Computed values

Formula & System & Functional & Remark & Result \\
\hline
amorphous Ga2O3 & O atom (bonded to 4 Ga; to 3 Ga without the defect; 2.60 Å from the defect) at an O vacancy holding two H (charge +2; as one H on metal and a hydroxyl; the missing O was bonded to 3 Ga; nearest metals Ga at 1.8 Å, Ga at 1.8 Å, Ga at 2.3 Å, Ga at 2.9 Å and Ga at 3.3 Å) & DFT (r2SCAN) & not checked against measurements; a learned potential made the glass; without the cell's charged background, about 0.2 eV higher per unit of positive charge; with the core hole its sign may differ & initial-state O 1s binding-energy shift (relative to its element's mean in the defect-free film) 0.62 eV; initial-state O 1s binding-energy shift (relative to the same atom without the defect) 0.75 eV \\
volume diffusion of Ru in fcc Ir & - & RPBE & the same calculation in r2SCAN missed its lab check & energy of the substitutional Ru above the most stable state of Ru there 0.00 eV \\
a rearranged form of bare C54-TiSi2(001), after adsorbing 7.7 S per nm² & 1.57 nm² cell & r2SCAN+rVV10 & a rebuilt layer, which a real surface needn't reach & mean Bader charge before the modification (lifted surface Ti bonded to 5 S of the added atoms) 1.20 e; mean Bader charge after the modification (lifted surface Ti bonded to 5 S of the added atoms) 1.61 e; mean length of the intact back bonds to Si before the modification (lifted surface Ti bonded to 5 S of the added atoms) 2.591 Å; mean length of the intact back bonds to Si after the modification (lifted surface Ti bonded to 5 S of the added atoms) 2.856 Å \\
clean Cu(111) + 18.2 H/nm² & recoil ejection of Cu from the surface, outward normal kick, Cu site with 9 Cu-Cu and 3 Cu-H bonds to the surface, 0.85 Å down from the uppermost atom, 0.66 nm² surface cell at 0 K & PBEsol on r2SCAN geometries & the same calculation in r2SCAN missed its lab check on differences between elements' cohesive energies & frozen-atom removal energy (to take neutral Cu far away with every atom frozen) 5.56 eV \\